DFT results

Within DFT (r2SCAN), a gallium–oxygen defect pair (Ga_{Al}–O_{i}) in alpha-Al2O3 (ground-state structure at each charge state q) (remark: not checked against measurements) is found to have an E(0/−2) - E_VBM of 3.33 eV, a rate of change with pressure of ET − EV for the (0/-2) level of 10 meV/GPa and a d(EC − ET)/dp, 0/-2 level of 39 meV/GPa.